Calculated properties

Calculations on S on C's site next to vanadium (V, which isn't a vacancy) on Si's site in 4H-SiC (P63mc) (4H polytype, charge +1, spin 1, on the quasi-cubic site of C and the quasi-cubic site of Si, about C3v symmetry, nucleus: Si with 4 C at 1.85 to 1.93 Å, 2.71 Å from the atom with the most spin, mean of 3 alike) with PBEsol on HSE06 geometries yield a N↑ − N↓ in the atom's Voronoi cell of 0.025 electrons.

With PBEsol on HSE06 geometries, we obtain for a Lu atom occupying a Hf lattice site (Lu_Hf) in o-HfO2 (Pca2_1, orthorhombic) (charge 0, spin 1/2, about C1 symmetry, nucleus: Hf with 7 O at 2.09 to 2.22 Å, 2.12 Å from the atom with the most spin) (remark: a lower, rearranged state exists; the defect's images may have set the spin's place; the electron may be partly the host's own) a N↑ − N↓ in the atom's Voronoi cell of -0.006 electrons.